First-principles data

formula, system, method, remark, electric quadrupole coupling constant C_Q of the O-17 nucleus [MHz]
InGaZnO4 (amorphous), "O atom (bonded to 2 In and 1 Ga; 3.93 Å from the defect) at an O vacancy holding two H (charge 0; as two H on metals; the missing O was bonded to 1 Ga and 2 Zn; nearest metals Zn at 1.5 Å, Zn at 2.7 Å, Zn at 2.8 Å, Zn at 3.5 Å and Ga at 3.5 Å)", LAK on r²SCAN geometries, such values missed their lab check; a learned potential made the glass; the structure isn't a minimum in HSE06; includes a lasting rearrangement of the glass, 4.99